compound & system & functional & remark & result \\
\hline
InGaZnO$_4$ with an amorphous structure & In atom (bonded to 5 O; 2.63 Å from the defect) at an O vacancy holding two H (charge +2; as one H on metal and a hydroxyl; the missing O was bonded to 3 In and 1 Zn; nearest metals In at 1.8 Å, Zn at 2.0 Å, In at 2.4 Å, In at 2.6 Å and Ga at 3.5 Å) & HSE06 on r2SCAN geometries & such values missed their lab check, which had only other elements; a learned potential made the glass; includes a lasting rearrangement of the glass & C_Q(¹¹⁵In) 260 MHz \\
amorphous In-Ga-Zn oxide (In:Ga:Zn = 4:1:1) & In atom (bonded to 6 O at 2.11 to 2.42 Å), defect-free, quenched sample 4 & LAK on r2SCAN geometries & such values missed their lab check, which had only other elements; a learned potential made the glass & C_Q(¹¹⁵In) -98 MHz \\
amorphous In-Ga-Zn oxide (In:Ga:Zn = 1:3:2) & In atom (bonded to 5 O at 2.09 to 2.19 Å), defect-free, quenched sample 3 & r2SCAN with semicore states & such values missed their lab check, which had only other elements; a learned potential made the glass & C_Q(¹¹⁵In) 167 MHz \\
a-In–Ga–Zn–O with cation ratio In:Ga:Zn = 5:1:6 & In atom (bonded to 7 O; 3.89 Å from the defect) at an O vacancy holding two H (charge 0; as two H on metals; the missing O was bonded to 1 In and 3 Zn; nearest metals Zn at 1.9 Å, Zn at 1.9 Å, In at 2.1 Å, Zn at 2.2 Å and In at 3.6 Å) & DFT-r2SCAN & such values missed their lab check, which had only other elements; a learned potential made the glass & C_Q(¹¹⁵In) 226 MHz; quadrupolar asymmetry parameter η$_Q$ 0.13 \\
In$_2$O$_3$ with an amorphous structure & In atom (neighbours O at 2.08, 2.19, 2.21, 2.23 and 2.48 Å; H at 1.82 Å; nearest metal In at 3.29 Å; 1.82 Å from the defect) at interstitial H (charge -1; as H on metal; nearest metals In at 1.8 Å, In at 2.0 Å, In at 3.1 Å, In at 3.4 Å and In at 3.4 Å) & LAK on r2SCAN geometries & such values missed their lab check, which had only other elements; a learned potential made the glass; usually not the lowest form at this charge; includes a lasting rearrangement of the glass & C_Q(¹¹⁵In) -320 MHz; quadrupolar asymmetry parameter η$_Q$ 0.82 \\
amorphous In-Zn oxide (In:Zn = 1:2) & In atom (bonded to 5 O; 3.61 Å from the defect) at an O vacancy holding two H (charge 0; as two H on metals; the missing O was bonded to 2 In and 2 Zn; nearest metals Zn at 1.9 Å, In at 2.1 Å, In at 2.2 Å, Zn at 3.0 Å and Zn at 3.3 Å) & DFT-r2SCAN & such values missed their lab check, which had only other elements; a learned potential made the glass; the sign means little, as η is near 1 & C_Q(¹¹⁵In) -130 MHz; quadrupolar asymmetry parameter η$_Q$ 0.98 \\
amorphous In-Ga-Zn oxide (In:Ga:Zn = 4:2:3) & In atom (bonded to 5 O and 1 H; to 5 O without the defect; 2.05 Å from the defect) at an O vacancy holding one H (charge -1; as H on metal; the missing O was bonded to 3 In and 1 Zn; nearest metals In at 1.9 Å, In at 2.2 Å, In at 2.2 Å, In at 2.4 Å and Zn at 2.9 Å) & HSE06 on r2SCAN geometries & such values missed their lab check, which had only other elements; a learned potential made the glass; it may ionize in a larger cell; metals trap two of the electrons, and in HSE06 such forms are almost never as stable as charge +1 & C_Q(¹¹⁵In) 281 MHz \\
a-In–Ga–Zn–O with cation ratio In:Ga:Zn = 2:3:1 & In atom (bonded to 6 O at 2.09 to 2.31 Å), quenched sample no. 1, free of defects & DFT-r2SCAN & such values missed their lab check, which had only other elements; a learned potential made the glass & C_Q(¹¹⁵In) 217 MHz; quadrupolar asymmetry parameter η$_Q$ 0.11 \\
a-In–Ga–Zn–O with cation ratio In:Ga:Zn = 5:1:3 & In atom (bonded to 6 O; 3.25 Å from the defect) at an O vacancy (charge +2; the missing O was bonded to 2 In and 1 Zn; nearest metals Zn at 2.2 Å, In at 2.3 Å, In at 2.7 Å, Zn at 3.2 Å and In at 3.3 Å) & LAK on r2SCAN geometries & such values missed their lab check, which had only other elements; a learned potential made the glass & C_Q(¹¹⁵In) 87 MHz \\
amorphous In-Zn oxide (In:Zn = 2:1) & In atom (bonded to 6 O at 2.12 to 2.24 Å), defect-free, quenched sample 1 & DFT-r2SCAN & such values missed their lab check, which had only other elements; a learned potential made the glass & C_Q(¹¹⁵In) -111 MHz; quadrupolar asymmetry parameter η$_Q$ 0.71 \\
non-crystalline In-Ga oxide of metal composition In:Ga = 3:1 & In atom (bonded to 5 O; 3.77 Å from the defect) at an O vacancy holding two H (charge +2; as one H on metal and a hydroxyl; the missing O was bonded to 1 In and 2 Ga; nearest metals In at 1.8 Å, Ga at 1.8 Å, Ga at 2.7 Å, Ga at 2.9 Å and Ga at 3.5 Å) & DFT-r2SCAN & such values missed their lab check, which had only other elements; a learned potential made the glass & C_Q(¹¹⁵In) 243 MHz; quadrupolar asymmetry parameter η$_Q$ 0.49 \\
amorphous In-Zn oxide (In:Zn = 1:1) & In atom (bonded to 6 O at 2.09 to 2.33 Å), defect-free, quenched sample 4 & LAK on r2SCAN geometries & such values missed their lab check, which had only other elements; a learned potential made the glass & C_Q(¹¹⁵In) -237 MHz \\
amorphous In-Ga-Zn oxide (In:Ga:Zn = 3:1:2) & In atom (bonded to 6 O; 2.69 Å from the defect) at interstitial H (charge -1; as a hydroxyl; nearest metals Zn at 2.3 Å, In at 2.4 Å, In at 2.7 Å, In at 2.8 Å and In at 3.0 Å) & LAK on r2SCAN geometries & such values missed their lab check, which had only other elements; a learned potential made the glass; metals trap two of the electrons, and in HSE06 such forms are almost never as stable as charge +1; includes a lasting rearrangement of the glass; the sign means little, as η is near 1 & C_Q(¹¹⁵In) -154 MHz \\
non-crystalline In-Ga oxide of metal composition In:Ga = 2:1 & In atom (bonded to 5 O at 2.05 to 2.22 Å), quenched sample no. 2, free of defects & DFT-r2SCAN & such values missed their lab check, which had only other elements; a learned potential made the glass & C_Q(¹¹⁵In) -309 MHz; quadrupolar asymmetry parameter η$_Q$ 0.74 \\
a-In–Ga–Zn–O with cation ratio In:Ga:Zn = 1:2:1 & In atom (bonded to 5 O; 2.77 Å from the defect) at interstitial H (charge +1; as a hydroxyl; nearest metals Zn at 2.4 Å, Ga at 2.4 Å, In at 2.4 Å, Ga at 2.8 Å and In at 2.8 Å) & DFT-r2SCAN & such values missed their lab check, which had only other elements; a learned potential made the glass & C_Q(¹¹⁵In) -166 MHz; quadrupolar asymmetry parameter η$_Q$ 0.81 \\
a-In–Ga–Zn–O with cation ratio In:Ga:Zn = 2:1:1 & In atom (bonded to 5 O at 2.05 to 2.18 Å), quenched sample no. 3, free of defects & LAK on r2SCAN geometries & such values missed their lab check, which had only other elements; a learned potential made the glass & C_Q(¹¹⁵In) -239 MHz \\
a-In–Ga–Zn–O with cation ratio In:Ga:Zn = 3:2:1 & In atom (neighbours O at 2.01, 2.05, 2.08 and 2.11 Å; nearest metal Ga at 3.21 Å; 2.72 Å from the defect) at an O vacancy (charge +2; the missing O was bonded to 4 In; nearest metals In at 2.4 Å, In at 2.6 Å, In at 2.6 Å, In at 2.7 Å and Ga at 3.8 Å) & HSE06 on r2SCAN geometries & such values missed their lab check, which had only other elements; a learned potential made the glass; the sign means little, as η is near 1 & C_Q(¹¹⁵In) 330 MHz; quadrupolar asymmetry parameter η$_Q$ 0.95 \\
a-In–Ga–Zn–O with cation ratio In:Ga:Zn = 10:1:1 & In atom (bonded to 6 O at 2.10 to 2.43 Å), quenched sample no. 3, free of defects & HSE06 on r2SCAN geometries & such values missed their lab check, which had only other elements; a learned potential made the glass & C_Q(¹¹⁵In) 268 MHz \\
amorphous In-Zn oxide (In:Zn = 1:5) & In atom (bonded to 5 O; to 6 O without the defect; 2.63 Å from the defect) at an O vacancy (charge 0; the missing O was bonded to 3 In and 2 Zn; nearest metals In at 1.5 Å, Zn at 2.2 Å, Zn at 2.3 Å, In at 2.6 Å and In at 2.6 Å) & LAK on r2SCAN geometries & such values missed their lab check, which had only other elements; a learned potential made the glass; the sign means little, as η is near 1 & C_Q(¹¹⁵In) -133 MHz \\
amorphous In-Ga oxide (In:Ga = 1:1) & In atom (bonded to 5 O and 1 H; to 6 O without the defect; 1.97 Å from the defect) at an O vacancy holding one H (charge +1; as H on metal; the missing O was bonded to 1 In and 2 Ga; nearest metals Ga at 1.8 Å, In at 2.0 Å, Ga at 2.7 Å, Ga at 3.0 Å and In at 3.2 Å) & DFT-r2SCAN & such values missed their lab check, which had only other elements; a learned potential made the glass & C_Q(¹¹⁵In) 180 MHz; quadrupolar asymmetry parameter η$_Q$ 0.82 \\